According to r2SCAN+rVV10, rutile IrO2(100)/orthorhombic MoO3(100) has a d_min (film–substrate) of 1.84 Å and an interface dipole barrier of -0.82 eV.
According to r2SCAN+rVV10, pyrite-type PdAs2(111)/hexagonal WSe2(0001) has a d_min (film–substrate) of 2.51 Å and an interface dipole barrier of 0.60 eV.